Simulation summary

At the rVV10 level, a 2D form of Ca2MnBr6 (C2/m, no. 12) (1L) shows an electron effective mass of 1.58 m_e. At the GGA-PBEsol level, the point defect Ga_Au (next to 12 Au) in RhAu7 (Fm-3m, no. 225) (1/28 substitution) shows a density of states within about 0.4 eV of the Fermi level of 0.555 states/eV per atom. According to PET-OMat-S (machine-learned potential), the point defect H_i× in ordered AlP0.75As0.125Sb0.125 (Amm2, no. 38) (32-atom cell, μi = μi(pure element)) has a formation energy of 1.3 eV. At the GGA-PBEsol level, Al2B4SbPAs4 (Cm, no. 8) shows a longitudinal speed of sound in a polycrystal of 6.586 km/s, a transverse speed of sound in a polycrystal of 3.939 km/s and an elastic Debye temperature of 508.1 K. At the HISS level, a sheet of Sb6SSe3Te5 (Cm) (1 layer) (remark: doubtful) shows an ionization potential of 5.5 eV. According to MACE-MPA-0 (machine-learned potential), the point defect Ni_Co (next to 6 Co, 2 Ge and 3 Si) in Co7Ge3Si (P3m1, no. 156) (1/21 substitution) has a substitution energy of -0.1 eV. According to GGA-PBEsol, Na3ErCl6 (P21/c, no. 14) has a magnetic moment of 0.3 μB/atom. At the MS1 level, Pt substituting for Ni in NiP2 (Pnnm) (1 in 8) (remark: doubtful: it includes the strain energy of another functional's geometry) shows a substitution energy of -0.7 eV. At the v2-sregTM level, a 2D form of ZrMoTe4 (Cm, no. 8) (1L) shows a computed band gap of 0.0 eV. According to HSE, the point defect Ag_Li× in LiRaAgAs2 (I-4m2, no. 119) (25-atom cell, μi = μi(pure element)) (remark: doubtful: it includes the strain energy of another functional's geometry) has a formation energy of 1.1 eV. According to vdW-DF-cx, Bi substituting for Ti in AlB2-type TiB2 (P6/mmm) (1 in 8) has a density of states within about 0.4 eV of the Fermi level of 0.229 states/eV per atom. At the r²SCAN level, ZrTi2NbN4 (P4mm, no. 99) shows a lattice constant a of 3.106 Å and a lattice constant c of 8.734 Å. At the r²SCAN+D3(BJ)-ATM level, the (010) surface plane of Hf6C5O (C2/m, no. 12) (4.9 Å slab) shows a work function of 3.8 eV. According to BEEF-vdW, the point defect Be_Sn in 2H-SnS2 (1/9 substitution) has a computed gap between filled and empty levels of 0.000 eV. At the GGA-PBEsol level, the point defect Ga_Fe in hcp Fe (1/36 substitution) (remark: doubtful: it relaxed to a cell whose proportions differ from the given one's by over 8%) shows a density of states within about 0.4 eV of the Fermi level of 1.202 states/eV per atom, a spin polarisation near the Fermi level of 1.16 %, a net spin moment of the cell of 3.436 μB and a largest spin moment on one atom of 1.048 μB. At the r²SCAN+rVV10 level, the (110) surface of V2CoPd (P4/mmm) (5.5 Å film) shows a work function of 4.5 eV. At the HSE level, the point defect Pt_Fe (next to 8 Fe) in Fe5Al (C2/m, no. 12) (1/20 substitution) shows a density of states within about 0.4 eV of the Fermi level of 0.321 states/eV per atom, a spin polarisation near the Fermi level of -26.36 %, a net spin moment of the cell of 53.82 μB and a largest spin moment on one atom of 3.126 μB. At the SevenNet-l3i5 (machine-learned potential) level, Ti2MnCo6As6 (R-3, no. 148) shows a bulk modulus of 101 GPa. According to GGA-PBEsol, the (110) surface of Ca3Zn2Ga (P4/mmm) (7.6 Å film) has a surface energy of 0.8 J/m2. According to HSE, Pb3CdTe4 (R-3m, no. 166) has a computed widest gap near the Fermi level of 0.798 eV and a computed gap between filled and empty levels of 0.798 eV. According to DFT-LDA, the (110) surface of MgNi2Al (Fm-3m) (10.3 Å film) (remark: doubtful: it includes the strain energy of another functional's geometry) has a surface energy of 1.9 J/m2. According to HISS, the (10-10) surface plane of BaMo3Se3 (P63/m, no. 176) (7.7 Å slab) has a computed band gap of 0.0 eV. According to r²SCAN, the point defect Pb_Ti in karrooite (MgTi2O5) (Cmcm, no. 63) (1/12 substitution) has a computed widest gap near the Fermi level of 3.125 eV and a computed gap between filled and empty levels of 3.125 eV. In the lab, undoped MgTi2O5 (pseudobrookite, Cmcm) shows a band gap of 3.4 eV. According to HSE, the (11-20) surface of HfNi2As2 (P-3m1) (5.9 Å film) has a work function of 4.6 eV. According to PET-OMAD-S (machine-learned potential), K6Pt3Ge2C16N18 (P1, no. 1) (dopants far apart) has an interaction energy of the pair (negative for attraction) of -1.356 eV. At the r²SCAN level, the point defect Na_Ga in delafossite CuGaO2 (R-3m, no. 166) (7.69% Na doping) shows a net spin moment of the cell of 2 μB and a largest spin moment on one atom of 0.173 μB. According to rev-vdW-DF2, MoReS4 (C2/m, no. 12) has a volume of 18 Å³/atom. According to HSE, the (101) surface plane of Mg4AgGa5 (P4/mmm, no. 123) (6.0 Å slab) has a computed band gap of 0.0 eV. According to HSE, the point defect V_Cu× (site 1 of 2) in Cu3SbTe4 (I-42m, no. 121) (40-atom cell, μi = μi(pure element)) (remark: doubtful: it includes the strain energy of another functional's geometry) has a formation energy of 0.8 eV. According to r²SCAN, the (001) surface plane of SrYCuSe3 (P21/m, no. 11) (8.7 Å slab) has an electron affinity of 3.2 eV. According to r²SCAN, the point defect Au_Zn× in Zr3RhNiAuZn3 (P3, no. 143) (simulation box of 27 atoms) has a mean outward shift of the defect site's first shell of neighbours of 0.041 Å and a largest shift of a host atom of 0.141 Å. According to HSE, the point defect Au_Hg in K2HgSnSe4 (I-42m, no. 121) (1/4 substitution) has a substitution energy of 1.6 eV.